{"compound": "LiInW2O8", "space_group": "C2/c", "method": "r²SCAN shifted to the HSE06 gap", "direct absorption edge (α = 1 μm⁻¹) [eV]": 4.77, "calculated excess of the optical onset over the energy gap [eV]": 0.15, "direct absorption edge (α = 10 μm⁻¹) [eV]": 5.12, "α at 589 nm (direct transitions only) [per μm]": 0.00, "ideal solar cell efficiency for a 0.5 μm thick absorber with direct absorption only [%]": 0.0}
{"compound": "NiMgGeO4", "space_group": "Imma, no. 74", "method": "r²SCAN+U shifted to the HSE06 gap", "direct absorption edge (α = 1 μm⁻¹) [eV]": 5.08, "calculated excess of the optical onset over the energy gap [eV]": 1.47, "direct absorption edge (α = 10 μm⁻¹) [eV]": 5.64, "α at 589 nm (direct transitions only) [per μm]": 0.00, "ideal solar cell efficiency for a 0.5 μm thick absorber with direct absorption only [%]": 0.0}
{"compound": "C8H8O6Zn", "space_group": "C2/c, no. 15", "method": "r²SCAN+rVV10 shifted to the HSE06 gap", "direct absorption edge (α = 1 μm⁻¹) [eV]": 4.50, "calculated excess of the optical onset over the energy gap [eV]": 0.00, "direct absorption edge (α = 10 μm⁻¹) [eV]": 4.53, "α at 589 nm (direct transitions only) [per μm]": 0.00, "ideal solar cell efficiency for a 0.5 μm thick absorber with direct absorption only [%]": 0.0}
{"compound": "TcTl2Br2Cl4", "space_group": "I4/mmm, no. 139", "method": "r²SCAN+rVV10 shifted to the HSE06 gap", "direct absorption edge (α = 1 μm⁻¹) [eV]": 2.96, "calculated excess of the optical onset over the energy gap [eV]": 0.30, "direct absorption edge (α = 10 μm⁻¹) [eV]": 3.18, "α at 589 nm (direct transitions only) [per μm]": 0.00, "ideal solar cell efficiency for a 0.5 μm thick absorber with direct absorption only [%]": 4.7}